Computed values

PdTeSe in Pmn21 by r²SCAN => formation enthalpy -0.3 eV per atom
Sc6PdIn2 in P-62m by r²SCAN => interband part of Im ε(ω) at a photon energy of 3 eV 10, interband part of Im ε(ω) at a photon energy of 5 eV 6.6
calcium iron zinc phosphide (CaFeZnP) in P4/nmm by r2SCAN + SOC => magnetic anisotropy constant K 0.28 MJ/m³, anisotropy energy E_ani 0.13 meV per magnetic atom
NaNiF3 in Cmcm by r2SCAN+U => net magnetic moment μ 0.0 μB per atom; vs lab value: NaNiF3 (phase not stated): saturation moment per atom = 0.0118 μB (in a saturating field, 77 K, weak ferromagnetic moment of canted antiferromagnet)